Computed values

Compound & System & Method & Remark & Harmonic wavenumber of the highest localised defect vibration (host immobilised) [cm⁻¹] & net Bader charge of that fluorine atom [e] \\
\hline
fluorine interstitial in low-density a-InGaZnO$_4$ with a density of 5.24 g cm⁻³ & defect charge -1, fluoride anion with In–F bonds of 2.27 Å, 2.29 Å and 2.32 Å & r2SCAN & a learned potential made the glass & 295 & -0.80 \\